First-principles data

1. MnFe3Co [Imm2], (010) surface, 5.2 Å film: r2SCAN electronic DOS in a window of about ±0.2 eV centered on the Fermi energy 0.830 states/eV per atom, spin polarization near the Fermi level -65.26 %
2. In2Ga3Al2N7 [No. 8], neutral vacancy on the N sublattice (next to 2 Al, 1 Ga and 1 In), 42-atom cell, from the pure elements: HSE06 (remark: doubtful: it includes the strain energy of another functional's geometry) E_form 4.28 eV
3. BiYO3 [No. 33]: r2SCAN density 7.446 g/cc, average distance from each atom to its closest neighbor 2.213 Å, unit cell dimension a 6.182 Å, unit-cell edge length b 5.767 Å, lattice constant c 8.654 Å, average distance from Y to its 6 nearest neighbors 2.287 Å
4. (100) TaIr2Cu surface [No. 139], 5.9 Å film: PBEsol electronic DOS in a window of about ±0.2 eV centered on the Fermi energy 0.779 states/eV per atom
5. WRu2Ni [No. 123], neutral Ni-on-W antisite defect, 32-atom cell: EV93 electronic DOS in a window of about ±0.4 eV centered on the Fermi energy 0.876 states/eV per atom
6. MnRh6SiAs3 [No. 187], neutral As-on-Rh antisite defect (4-fold site), 33-atom cell: r2SCAN electronic DOS in a window of about ±0.4 eV centered on the Fermi energy 0.451 states/eV per atom, spin polarization near the Fermi level -6.47 %, net spin magnetisation per cell 13.65 μ_B, largest single-site spin moment (m_max) 4.483 μ_B
7. Hf2ZrS4Se2 [P-3m1], neutral Zr-on-Hf antisite, 36-atom cell: HSE06+D3(BJ) calculated max. energy gap near E_F 0.768 eV, calculated gap between the highest occupied and lowest unoccupied levels 0.768 eV
8. HgZn4Te5 [I-4m2], (100) surface, 6.5 Å film: HSE06 IP 5.52 eV
9. MgZnO2 [Cm], neutral Mg vacancy (site 1 of 3), 36-atom cell: r2SCAN calculated max. energy gap near E_F 2.361 eV, calculated gap between the highest occupied and lowest unoccupied levels 0.000 eV [experiment: Mg0.5Zn0.5O (alloy): band gap = 4.5 eV (film, metastable solid solution)]
10. ferroelectric lithium tantalate [No. 161], substitutional Ge impurity at the O site, 1 in 24: HSE06 unit cell dimension a 5.233 Å, lattice constant c 13.91 Å, volume change per atom 4.805 %
11. LaAg2Sn [No. 194]: PBEsol electronic DOS in a window of about ±0.2 eV centered on the Fermi energy 0.728 states/eV per atom, G_VRH 19.66 GPa, polycrystalline Young's modulus (Hill) 54.47 GPa, elastic modulus C11 111.8 GPa, elastic modulus C12 81.34 GPa, elastic modulus C13 57.23 GPa
12. (010) Hf3Mo2Pd surface [No. 65], 6.9 Å film: LDA (remark: doubtful: it includes the strain energy of another functional's geometry) surface energy 2.97 J m-2